Computed values

We ran HSE12s on a (0001) slab of hexagonal YH3O3 (5.2 Å slab) and found that its computed band gap is 5.63 eV.
We ran r²SCAN+rVV10 on a (11-20) slab of Sr2P (space group R-3m) (4.5 Å slab) and found that its computed band gap is 0.00 eV.
We ran HSE06 on the (11-20) surface of InBi (space group P-6m2) (12.0 Å film) and found that its computed band gap is 0.00 eV.
When a (10-10) slab of RbK4CuSb2 (space group R-3m) (8.5 Å slab) is calculated with LDA, the computed band gap is 0.00 eV.
We ran HSEsol+SOC on CsTiSeS2 (space group P-1) and found that its computed band gap is 1.65 eV.
When TiAu2Zn2 (space group Cmcm) is calculated with PBEsol, the computed band gap is 0.00 eV.
We ran LDA on a (11-20) slab of TlCdInBr6 (space group P312) (10.5 Å slab) and found that its computed band gap is 2.75 eV.
When the (100) surface of BaMgAg (space group P4/nmm) (9.4 Å film) is calculated with HSE06, the computed band gap is 0.00 eV.
We ran rev-vdW-DF2 on Ba2IrPdIn4 (space group Amm2) and found that its computed band gap is 0.00 eV.
We ran r²SCAN+D3(BJ)-ATM on a (11-20) slab of InTeS2 (space group R-3m) (7.5 Å slab) and found that its computed band gap is 0.00 eV.
When a (001) slab of Ta4Mo3 (space group C2/m) (14.1 Å slab) is calculated with r2SCAN, the computed band gap is 0.00 eV.
When a (100) slab of SrMg2AuGa (space group I4mm) (4.4 Å slab) is calculated with r²SCAN+SOC, the computed band gap is 0.00 eV.
We ran LDA on Ag3Cu2 (space group I4/mmm) and found that its computed band gap is 0.00 eV.
When a (001) slab of TiTaSb (space group I4/mmm) (14.3 Å slab) is calculated with HSE06, the computed band gap is 0.00 eV.
We ran HISS on Ba2CN2I2 (space group C2/m) and found that its computed band gap is 5.08 eV.
We ran N12-SX on a (010) slab of Cs2SnZn2Te4 (space group C2/m) (9.0 Å slab) and found that its computed band gap is 1.74 eV.
When a (100)-oriented film of HfTiV2O8 (thickness t ≈ 10 Å (ordered-cell indices)) is calculated with HSE06 (remark: doubtful), the computed band gap is 1.19 eV.
When the (010) surface of ZrO2 (space group C2/m) (10.4 Å film) is calculated with HSE06, the computed band gap is 4.86 eV. When bulk ZrO2 (phase not stated) is measured, the band gap is 5.6 eV.
We ran PBEsol+D3 on a (110)-oriented film of CaHg (thickness t ≈ 10 Å) and found that its computed band gap is 0.00 eV.
When a (010) slab of Zr2CrN3 (space group Immm) (9.0 Å slab) is calculated with HSE06, the computed band gap is 0.00 eV.
When a (110) slab of MgZrRhIn (space group F-43m) (11.6 Å slab) is calculated with vdW-DF-C09, the computed band gap is 0.00 eV.
We ran HSE06 on the (110) surface of HfTiTaPd (space group P4mm) (4.6 Å film) and found that its computed band gap is 0.00 eV.
When a (010) slab of BaSr5O6 (space group C2/m) (5.5 Å slab) is calculated with PBEsol, the computed band gap is 0.87 eV.
We ran PBEsol+DMFT on a (001) slab of HfCrAl4 (space group Pmma) (6.6 Å slab) and found that its computed band gap is 0.00 eV.